Computed values

| Crystal | System | Theory | Remark | Result |
|---|---|---|---|---|
| Br₂ adsorbate on a hydroxylated TiO₂(001) anatase surface with a terminal OH coverage of 4.7 per nm² | associative (non-dissociative) adsorption at 0.78 nm⁻² | rev-vdW-DF2//r2SCAN+rVV10 | not checked against measurements; the real surface's reconstruction is left out | energy of adsorption, negative when adsorption is favorable -0.38 eV |
| atomic F on N-precovered Ru(0001) (5.9 N/nm²) | cell cross-section 1.02 nm^2 | RPBE//rev-vdW-DF2 | the same calculation in rev-vdW-DF2 missed its lab check on clean surfaces | Ead (negative = bound) -3.50 eV; ΔE_ads relative to the clean surface (positive = weaker adsorption) 0.24 eV |
| SiF₄ on mono-Cl-terminated Ge(100)-(2×1), both dimer atoms carrying one Cl each | associative (non-dissociative) adsorption at 0.78 nm⁻² | HSE06-D3//r2SCAN+rVV10 | not checked against measurements | energy of adsorption, negative when adsorption is favorable -0.18 eV |
| SiH₃ on the bare CoSi₂(111) surface, terminated by a complete Si-Co-Si trilayer | associative (non-dissociative) adsorption at 0.91 nm⁻² | vdW-DF2 | not checked against measurements | energy of adsorption, negative when adsorption is favorable -1.64 eV |
| Ir(acac)3 on hydroxyl-terminated α-Al₂O₃(0001) with 15.3 nm⁻² bridging OH | associative (non-dissociative) adsorption at 0.73 nm⁻² | rev-vdW-DF2//r2SCAN+rVV10 | not checked against measurements | energy of adsorption, negative when adsorption is favorable -0.75 eV |
| ZnEt2 adsorbed on bare MgO(100) | associative (non-dissociative) adsorption at 0.71 nm⁻² | ωB97M-V//r2SCAN+rVV10 | not checked against measurements | energy of adsorption, negative when adsorption is favorable -0.90 eV |
| WO₂Cl* on W(110) | - | rev-vdW-DF2 | this method missed its lab check | Ead (negative = bound) -5.33 eV; ΔE_form (ref. W(s), HCl(g), H₂O(g), H₂(g)) -3.56 eV |
| Si(OEt)4 adsorbed on Si(100)-(2×1), with one F on each dimer atom | associative (non-dissociative) adsorption at 0.85 nm⁻² | rev-vdW-DF2//r2SCAN+rVV10 | not checked against measurements; at best metastable, as a reacted form is lower in r2SCAN+rVV10 | energy of adsorption, negative when adsorption is favorable -0.43 eV |
| (CH3)3CNH2 adsorbed on Ni(111) | - | RPBE//rev-vdW-DF2 | the same calculation in rev-vdW-DF2 missed its lab check | Ead (negative = bound) -0.20 eV; E_form (ref. CH₄(g), NH₃(g), H₂(g)) 3.12 eV |
| Ti(OiPr)4 adsorbed on hydroxylated monoclinic ZrO2(-111), with 4.5 bridging OH per nm² | associative (non-dissociative) adsorption at 0.56 nm⁻² | r2SCAN+rVV10 | not checked against measurements; a bond of the surface opens | energy of adsorption, negative when adsorption is favorable -3.20 eV |
| SiH₂Br₂ adsorbed on α-cristobalite SiO₂(101) with 4.9 × 10¹⁴ single silanols per cm² | associative (non-dissociative) adsorption at 0.61 nm⁻² | HSE06-D3//r2SCAN+rVV10 | the same calculation in r2SCAN+rVV10 missed its lab check | energy of adsorption, negative when adsorption is favorable -0.57 eV |
| AlH₂(hfac) on Cu(111) | hfac: hexafluoroacetylacetonate | RPBE//rev-vdW-DF2 | the same calculation in rev-vdW-DF2 missed its lab check; a bond is so stretched that an adsorbate may be little more than its pieces | Ead (negative = bound) -0.37 eV; E_form (ref. Al(s), H₂O(g), CH₄(g), HF(g), H₂(g)) 10.13 eV |
| CoCp2 adsorbed on β-Si3N4(0001) with 6.0 OH and 6.0 NH per nm² | associative (non-dissociative) adsorption at 0.67 nm⁻² | r2SCAN+rVV10 | not checked against measurements; the surface is metastable, as it has a lower form | energy of adsorption, negative when adsorption is favorable -0.59 eV |
| Al(CH3CH(CH2)CH3)F2 adsorbed on Al-terminated γ-TiAl(110) | - | optB88-vdW//rev-vdW-DF2 | the same calculation in rev-vdW-DF2 missed its lab check | Ead (negative = bound) -2.10 eV; ΔE_form (ref. Al(s), CH₄(g), HF(g), H₂(g)) -2.52 eV |
| Ni(acac)2 adsorbed on Si-terminated NiSi2(111) | acac: acetylacetonate | r2SCAN+rVV10//rev-vdW-DF2 | the same calculation in rev-vdW-DF2 missed its lab check | Ead (negative = bound) -2.41 eV; ΔE_form (ref. Ni(s), CH₄(g), H₂O(g), H₂(g)) 10.00 eV |
| Ir(EtCp)(chd) adsorbed on Ir(111) precovered with 5.0 O per nm² | 1.61 nm² cell, chd: 1,3-cyclohexadiene | r2SCAN+rVV10//rev-vdW-DF2 | the same calculation in rev-vdW-DF2 missed its lab check on clean surfaces; an adsorbed state may be short-lived | Ead (negative = bound) -1.62 eV; ΔE_ads relative to the clean surface (positive = weaker adsorption) 0.09 eV |
| SiHMe3 adsorbed on AlN(0001), with NH2 on three in four of the top Al atoms and NH3 on the rest | associative (non-dissociative) adsorption at 1.00 nm⁻² | HSE06-D3//r2SCAN+rVV10 | not checked against measurements; the slab has an unscreened polarization field | energy of adsorption, negative when adsorption is favorable -0.39 eV |
| AlCl₃ on aminated m-HfO₂(001) (3.8 bridging NH₂ and 3.8 bridging OH per nm²) | associative (non-dissociative) adsorption at 0.95 nm⁻² | r2SCAN+rVV10 | not checked against measurements; counts from the monomer, though the vapour can be largely dimers; the surface is metastable, as it has a lower form | energy of adsorption, negative when adsorption is favorable -2.59 eV |
| TiCl4 adsorbed on 4H-SiC(0001), with one OH on each top Si atom | coverage 1.02 per nm², intact | CCSD(T)-corrected RPA+rSE//r2SCAN+rVV10 | not checked against measurements; an idealized termination | energy of adsorption, negative when adsorption is favorable -0.35 eV |
| HfCl₄ adsorbed at the bare (100) facet of TiC | associative (non-dissociative) adsorption at 0.82 nm⁻² | vdW-DF2 | the same calculation in r2SCAN+rVV10 missed its lab check | energy of adsorption, negative when adsorption is favorable -1.96 eV |
| MeOH adsorbed on bare α-MoO3(010) | associative (non-dissociative) adsorption at 0.77 nm⁻² | rev-vdW-DF2//r2SCAN+rVV10 | - | energy of adsorption, negative when adsorption is favorable -0.30 eV |
| Rh(acac)3 adsorbed on Rh(111) | acac: acetylacetonate | optB88-vdW//rev-vdW-DF2 | the same calculation in rev-vdW-DF2 missed its lab check | Ead (negative = bound) -2.52 eV; ΔE_form (ref. Rh(s), CH₄(g), H₂O(g), H₂(g)) 13.61 eV |
| Zr(NEtMe)4 adsorbed on a free monolayer of MoS2 | associative (non-dissociative) adsorption at 0.72 nm⁻² | ωB97M-V//r2SCAN+rVV10 | not checked against measurements | energy of adsorption, negative when adsorption is favorable -1.10 eV |
| SiH2I2 adsorbed on bare TiN(100) | coverage 0.86 per nm², intact | vdW-DF2 | the same calculation in r2SCAN+rVV10 missed its lab check; partly dissociated, with a bond stretched by over 18% | energy of adsorption, negative when adsorption is favorable -2.10 eV |
| H2O2 adsorbed on bare NiSi(010), in the setting Pnma, whose b is the shortest axis | coverage 0.89 per nm², intact | r2SCAN+rVV10 | not checked against measurements; the thin slab distorts; the surface is metastable, as it has a lower form; at best metastable, as a reacted form is lower in r2SCAN+rVV10 | energy of adsorption, negative when adsorption is favorable -0.94 eV |
| MoO₂Cl₂ on Si₀.₅Ge₀.₅(100) with mixed Si–Ge dimers, OH on the Si end and H on the Ge end, on alternate sides of the row | associative (non-dissociative) adsorption at 0.82 nm⁻² | RPBE-D3//r2SCAN+rVV10 | not checked against measurements; one random arrangement of the alloy; at best metastable, as a reacted form is lower in r2SCAN+rVV10 | energy of adsorption, negative when adsorption is favorable -0.79 eV |
| HfCl₄ adsorbed on hydroxylated hexagonal La₂O₃(0001) with 10.0 OH per nm² | associative (non-dissociative) adsorption at 0.83 nm⁻² | r2SCAN+rVV10 | not checked against measurements; one of several forms of this termination; the surface is metastable, as it has a lower form; a bond of the surface opens | energy of adsorption, negative when adsorption is favorable -3.93 eV |
| C2H6 adsorbed on Mo/Si-terminated tetragonal MoSi2(110) | - | rev-vdW-DF2 | this method missed its lab check | Ead (negative = bound) -0.37 eV; formation energy relative to CH₄(g) and H₂(g) 0.35 eV |
| MoO₂Cl adsorbed on the Mo(110) surface precovered with 8.0 × 10^14 O atoms/cm² | cell cross-section 1.12 nm^2 | optB88-vdW//rev-vdW-DF2 | the same calculation in rev-vdW-DF2 missed its lab check on clean surfaces; the layer rearranges into a higher form than its reference, and a lower one may exist | Ead (negative = bound) -4.14 eV |
| TiCl₄ on the rutile SnO₂ (110) surface, bare | associative (non-dissociative) adsorption at 0.78 nm⁻² | r2SCAN+rVV10 | not checked against measurements; partly dissociated, with a bond stretched by over 18%; depends on the slab's thickness; at best metastable, as a reacted form is lower in r2SCAN+rVV10 | energy of adsorption, negative when adsorption is favorable -2.12 eV |
| C₆H₆ surface species on a Mo₅Si₃(110) slab with silicon termination | - | RPBE//rev-vdW-DF2 | the same calculation in rev-vdW-DF2 missed its lab check | Ead (negative = bound) 0.87 eV; formation energy relative to CH₄(g) and H₂(g) 7.86 eV |
| ZnEt2 adsorbed on GaN(0001), with NH2 on three in four of the top Ga atoms and NH3 on the rest | coverage 0.95 per nm², intact | ωB97M-V//r2SCAN+rVV10 | not checked against measurements; the slab has an unscreened polarization field | energy of adsorption, negative when adsorption is favorable -0.61 eV |